O-deficient, Ca-doped monoclinic HfO2 (P21/c), 3.12% of cation sites holding Ca and 1.56% of O sites empty for charge neutrality, on a (001) polar-phase template at -2% epitaxial strain, in its own energetically favored orientation, one Hf31CaO63 quasirandom configuration
functional: r²SCAN+rVV10
remark: not checked against measurements
average clamped static dielectric constant: 16.3
static relative permittivity perpendicular to the film plane, strain held fixed, long axis along the normal and twofold axis lying in the plane: 14.3
orientationally averaged ε∞: 4.56
lowest eigenvalue of the clamped static dielectric tensor: 13.9
intermediate principal value of the clamped static dielectric tensor: 17.2
highest principal static relative permittivity at constant strain: 17.9

In/Ta co-doped tetragonal HfO2 (P42/nmc) with 3.12% In and 3.12% Ta on the cation sites, σ = 0, single SQS configuration, Hf30InTaO64
functional: DFT (LDA)
remark: the same calculation in r2SCAN+rVV10 missed its lab check; the cell is held, and may deform if free; linear only in small fields; functionals disagree widely
average clamped static dielectric constant: 83.2
lowest eigenvalue of the clamped static dielectric tensor: 18.2
intermediate principal value of the clamped static dielectric tensor: 106.3
highest principal static relative permittivity at constant strain: 125.2

polar orthorhombic (Pca21) ZrO2 with In on 6.25% of the cation sites and compensating vacancies on 1.56% of the O sites, (001) film at +2% biaxial strain, one quasi-random Zr30In2O63 cell
functional: r²SCAN+rVV10
remark: not checked against measurements
average clamped static dielectric constant: 27.0
κ along the surface normal of the film (static, fixed strain): 29.2
orientationally averaged ε∞: 4.99
long-axis (a) static dielectric constant, strain-clamped: 21.8
static relative permittivity εr along the b axis at constant strain: 29.9
εc at fixed strain (static, polar axis): 29.2

tetragonal (P42/nmc) HfO2 with Al on 12.5% of the cation sites, Ti on 6.25% of the cation sites and compensating vacancies on 3.12% of the O sites, stress-free, one quasi-random Hf26Al4Ti2O62 cell
functional: DFT (LDA)
remark: the same calculation in r2SCAN+rVV10 missed its lab check; the tetragonal cell is distorted, and is tetragonal only on average
average clamped static dielectric constant: 25.8
lowest eigenvalue of the clamped static dielectric tensor: 19.7
intermediate principal value of the clamped static dielectric tensor: 26.8
highest principal static relative permittivity at constant strain: 30.9

Gd/Nb co-doped tetragonal Hf0.5Zr0.5O2 (P42/nmc) with 12.5% Gd and 12.5% Nb on the cation sites, σ = 0, single SQS configuration, Hf12Zr12Gd4Nb4O64
functional: DFT (LDA)
remark: the same calculation in r2SCAN+rVV10 missed its lab check
average clamped static dielectric constant: 35.2
lowest eigenvalue of the clamped static dielectric tensor: 24.6
intermediate principal value of the clamped static dielectric tensor: 38.8
highest principal static relative permittivity at constant strain: 42.1

tetragonal (P42/nmc) Hf0.5Zr0.5O2 with Ti on 3.12% of the cation sites, stress-free, one quasi-random Zr16Hf15TiO64 cell
functional: DFT (LDA)
remark: the same calculation in r2SCAN+rVV10 missed its lab check; functionals disagree widely
average clamped static dielectric constant: 45.3
lowest eigenvalue of the clamped static dielectric tensor: 20.2
intermediate principal value of the clamped static dielectric tensor: 56.7
highest principal static relative permittivity at constant strain: 59.0

anatase-type TiO2 with Ti-site co-doping by 1 Bi and 1 Ta per 8 formula units, lowest-energy configuration found, relaxed to zero stress, space group P1, parent anatase axes with a ≤ b, single domain at 0 K and constant strain
functional: r²SCAN+rVV10 with PBEsol's Born charges and ε∞
remark: this method missed its lab check; the cell is polar, so this may be a frozen ferroelectric's response
average static dielectric constant: 43.1
total (electronic + ionic) dielectric constant along a: 49.3
total (electronic + ionic) dielectric constant along b: 51.7
static dielectric constant along c: 28.3

polar Pca2₁ phase of HfO2 with 3.12 cat.% Sc and H on 1.56% of anion sites, σ = 0, single SQS configuration, Hf31ScO63H
functional: DFT-PBEsol
average clamped static dielectric constant: 22.1
long-axis (a) static dielectric constant, strain-clamped: 19.7
static relative permittivity εr along the b axis at constant strain: 24.2
εc at fixed strain (static, polar axis): 22.3

polar orthorhombic (Pca21) HfO2 with Sc on 12.5% of the cation sites and Ta on 12.5% of the cation sites, stress-free, one quasi-random Hf24Sc4Ta4O64 cell
functional: r²SCAN+rVV10
average clamped static dielectric constant: 22.1
long-axis (a) static dielectric constant, strain-clamped: 19.8
static relative permittivity εr along the b axis at constant strain: 24.0
εc at fixed strain (static, polar axis): 22.5

rutile-type TiO2 with 1 Bi on the Ti sublattice and 1 F on the O sublattice per 8-formula-unit cell, lowest-energy configuration found, relaxed at zero stress, space group Cm, ideal rutile axes a ≤ b, single domain, clamped, 0 K
functional: DFT-PBEsol
remark: the same calculation in r2SCAN+rVV10 missed its lab check; undoped rutile TiO2 comes out much too soft
average static dielectric constant: 48.0
total (electronic + ionic) dielectric constant along a: 42.0
total (electronic + ionic) dielectric constant along b: 42.0
static dielectric constant along c: 60.0

Sc-doped monoclinic ZrO2 (P21/c) with 6.25% of cation sites doped, charge-compensating O vacancies on 1.56% of O sites and uncompensated O vacancies on a further 3.12%, σ = 0, single SQS configuration, Zr30Sc2O61
functional: DFT-PBEsol
remark: not checked against measurements
average clamped static dielectric constant: 21.0
orientationally averaged ε∞: 6.09
lowest eigenvalue of the clamped static dielectric tensor: 17.7
intermediate principal value of the clamped static dielectric tensor: 21.9
highest principal static relative permittivity at constant strain: 23.4

Lu/Ta co-doped tetragonal Hf0.5Zr0.5O2 (P42/nmc) with 12.5% Lu and 12.5% Ta on the cation sites, σ = 0, single SQS configuration, Hf12Zr12Lu4Ta4O64
functional: r²SCAN+rVV10
remark: this method missed its lab check
average clamped static dielectric constant: 38.9
lowest eigenvalue of the clamped static dielectric tensor: 21.7
intermediate principal value of the clamped static dielectric tensor: 44.1
highest principal static relative permittivity at constant strain: 51.0

O-deficient, Ba-doped monoclinic HfO2 (P21/c), 6.25% of cation sites holding Ba and 3.12% of O sites empty for charge neutrality, on a (001) polar-phase template at 0% epitaxial strain, in its own energetically favored orientation, one Hf30Ba2O62 quasirandom configuration
functional: DFT-PBEsol
remark: not checked against measurements
average clamped static dielectric constant: 19.4
static relative permittivity perpendicular to the film plane, strain held fixed, long axis along the normal and twofold axis lying in the plane: 16.5
orientationally averaged ε∞: 4.91
lowest eigenvalue of the clamped static dielectric tensor: 16.2
intermediate principal value of the clamped static dielectric tensor: 20.7
highest principal static relative permittivity at constant strain: 21.3

Ba-alloyed SrTiO3 perovskite with 4 Ba on the Sr sublattice per 8 formula units, one quasi-random cell, stress-free, space group Cc, pseudocubic axes a ≤ b ≤ c, single domain at 0 K and fixed strain
functional: DFT-PBEsol
remark: the same calculation in r2SCAN+rVV10 missed its lab check; functionals disagree over twofold along one direction; the cell is polar, so this may be a frozen ferroelectric's response; omits the quantum motion that keeps real SrTiO3 non-polar
average static dielectric constant: 116
total (electronic + ionic) dielectric constant along a: 127
total (electronic + ionic) dielectric constant along b: 127
static dielectric constant along c: 93.7

O-deficient, Sr-doped monoclinic ZrO2 (P21/c), 3.12% of cation sites holding Sr and 1.56% of O sites empty for charge neutrality, σ = 0, single SQS configuration, Zr31SrO63
functional: DFT-PBEsol
average clamped static dielectric constant: 20.7
lowest eigenvalue of the clamped static dielectric tensor: 17.2
intermediate principal value of the clamped static dielectric tensor: 21.8
highest principal static relative permittivity at constant strain: 23.2

C-doped tetragonal Hf0.5Zr0.5O2 (P42/nmc) with 6.25% of the cation sites substituted, σ = 0, single SQS configuration, Hf15Zr15C2O64
functional: DFT (r2SCAN)
remark: the same calculation in r2SCAN+rVV10 missed its lab check; the tetragonal cell is distorted, and is tetragonal only on average
average clamped static dielectric constant: 28.6
lowest eigenvalue of the clamped static dielectric tensor: 22.5
intermediate principal value of the clamped static dielectric tensor: 29.9
highest principal static relative permittivity at constant strain: 33.3

polar orthorhombic (Pca21) Hf0.5Zr0.5O2 with Y on 6.25% of the cation sites and compensating vacancies on 1.56% of the O sites, (111) film at -3% biaxial strain, one quasi-random Hf15Zr15Y2O63 cell
functional: DFT (r2SCAN)
remark: not checked against measurements
average clamped static dielectric constant: 23.4
κ along the surface normal of the film (static, fixed strain): 24.3
orientationally averaged ε∞: 4.81
long-axis (a) static dielectric constant, strain-clamped: 19.4
static relative permittivity εr along the b axis at constant strain: 23.6
εc at fixed strain (static, polar axis): 27.2

tetragonal (P42/nmc) Hf0.5Zr0.5O2 with Y on 6.25% of the cation sites, compensating vacancies on 1.56% of the O sites and uncompensated vacancies on 3.12% of the O sites, stress-free, one quasi-random Hf15Zr15Y2O61 cell
functional: DFT (LDA)
remark: the same calculation in r2SCAN+rVV10 missed its lab check
average clamped static dielectric constant: 37.2
lowest eigenvalue of the clamped static dielectric tensor: 23.3
intermediate principal value of the clamped static dielectric tensor: 41.1
highest principal static relative permittivity at constant strain: 47.2

Ge:Hf0.5Zr0.5O2, monoclinic P21/c, with Ge on 3.12% of cation sites and uncompensated V_O on 1.56% of O sites, σ = 0, single SQS configuration, Zr16Hf15GeO63
functional: DFT (LDA)
remark: not checked against measurements
average clamped static dielectric constant: 18.7
orientationally averaged ε∞: 5.21
lowest eigenvalue of the clamped static dielectric tensor: 15.7
intermediate principal value of the clamped static dielectric tensor: 19.4
highest principal static relative permittivity at constant strain: 21.0

P42/nmc-phase ZrO2 whose cation sites are 3.12% Mg and whose O sites are 1.56% vacant, the vacancies compensating the dopant, on a (111) polar-phase template at +1% epitaxial strain, in its own energetically favored orientation, one Zr31MgO63 quasirandom configuration
functional: DFT (r2SCAN)
remark: the same calculation in r2SCAN+rVV10 missed its lab check
average clamped static dielectric constant: 53.7
strain-clamped static relative permittivity normal to the film, c axis at about 55° to the normal: 38.3
lowest eigenvalue of the clamped static dielectric tensor: 19.1
intermediate principal value of the clamped static dielectric tensor: 50.7
highest principal static relative permittivity at constant strain: 91.3

m-ZrO2 (P21/c), -3% biaxial strain relative to the polar phase's (001) plane, lowest-energy orientation for this phase
functional: DFT (LDA)
remark: not checked against measurements
average clamped static dielectric constant: 18.3
static relative permittivity perpendicular to the film plane, strain held fixed, long axis along the normal and twofold axis lying in the plane: 15.6
orientationally averaged ε∞: 5.35
lowest eigenvalue of the clamped static dielectric tensor: 15.5
intermediate principal value of the clamped static dielectric tensor: 19.1
highest principal static relative permittivity at constant strain: 20.5

dual cation-doped m-ZrO2 (P21/c) with Y on 6.25% and Ga on 6.25% of cation sites and charge-compensating vacancies on 3.12% of O sites, σ = 0, single SQS configuration, Zr28Y2Ga2O62
functional: hybrid DFT (HSE06)
average clamped static dielectric constant: 18.7
lowest eigenvalue of the clamped static dielectric tensor: 16.3
intermediate principal value of the clamped static dielectric tensor: 19.2
highest principal static relative permittivity at constant strain: 20.6

polar orthorhombic (Pca21) Hf0.5Zr0.5O2 with Mg on 3.12% of the cation sites and compensating vacancies on 1.56% of the O sites, (001) thin film under +3% biaxial strain, one quasirandom Zr16Hf15MgO63 supercell
functional: DFT (LDA)
remark: not checked against measurements
average clamped static dielectric constant: 26.0
κ along the surface normal of the film (static, fixed strain): 26.3
orientationally averaged ε∞: 5.24
long-axis (a) static dielectric constant, strain-clamped: 21.8
static relative permittivity εr along the b axis at constant strain: 30.0
εc at fixed strain (static, polar axis): 26.3

O-deficient, Zn-doped monoclinic Hf0.5Zr0.5O2 (P21/c), 3.12% of cation sites holding Zn and 1.56% of O sites empty for charge neutrality, on a (001) polar-phase template at +2% epitaxial strain, in its own energetically favored orientation, one Zr16Hf15ZnO63 quasirandom configuration
functional: DFT (LDA)
remark: not checked against measurements
average clamped static dielectric constant: 18.2
clamped static ε⊥ with the long axis and the twofold axis in-plane: 20.5
orientationally averaged ε∞: 5.08
lowest eigenvalue of the clamped static dielectric tensor: 15.4
intermediate principal value of the clamped static dielectric tensor: 18.6
highest principal static relative permittivity at constant strain: 20.6